Compound & Space group & System & experimental value & Theory & Result \\
\hline
LiCaMgPTe & P3m1 & - & - & DFT (r2SCAN) & density 3.23 g/cm³; formation energy with respect to competing phases 46 meV/atom; cohesive energy 3.48 eV/atom \\
Ba2TiTa2O12B2 & R-3, rhombohedral & - & - & r2SCANh & optical dielectric constant 3.70; wavenumber of the lowest optical phonon at the Γ point 48 cm⁻¹; highest Γ-point phonon frequency including LO–TO splitting 1291 cm⁻¹ \\
CoSbTe & P213 & (210) surface, no spin & - & DFT (r2SCAN) & E_surf 1.05 J/m2 \\
Al2Mg4Te7 & C2, monoclinic & - & - & DFT (r2SCAN) & density 3.98 g/cm³; formation energy with respect to competing phases 17 meV/atom; cohesive energy 3.16 eV/atom \\
Sn16AuBa2 & R-3m, rhombohedral & - & - & DFT (r2SCAN) & density 5.64 g/cm³; cohesive energy 3.35 eV/atom; DOS at the Fermi level 0.158 per eV per atom \\
Ruddlesden-Popper barium orthostannate & - & - & - & DFT (r2SCAN) & largest principal value of the r2SCAN BTE lattice thermal conductivity tensor at 300 K 6.70 W/(m K) \\
zinc-blende AlAs & F-43m & - & smallest direct gap = 2.9 eV (300 K), band gap = 2.15 eV (300 K) & hybrid DFT (HSE06) & computed smallest valence-to-conduction band separation at the same k-point 2.87 eV; computed energy gap including spin-orbit interaction 1.99 eV \\
SnMnBiO5 & Pbam, orthorhombic & - & - & r2SCAN+U & mean atomic volume 12.9 Å3/atom \\
ordered In0.5Ga0.5Se & P-6m2, hexagonal & temperature: 300 & - & r2SCAN+rVV10 & c-axis κ_lat at 300 K from first-principles Boltzmann transport (r²SCAN) 0.86 W/(m K) \\
GaZn2AgTe4 & I-42m, tetragonal & temperature: 600, bands: hse06, carriers: holes, doping: 19 & - & r2SCAN's bands fitted to HSE06's (with spin-orbit coupling) & HSE06+SOC band gap of the bands used 1.42 eV \\
CuLaO2 & Pnma, orthorhombic & - & CuLaO2 (delafossite, rhombohedral, R-3m): bulk modulus = 154 GPa (powder, high-pressure XRD) & DFT (r2SCAN) & bulk modulus K 91 GPa \\
hexagonal GaYO3(11-20) surface & P63cm, hexagonal & - & - & DFT (r2SCAN) & E_vac − E_VBM 6.09 eV \\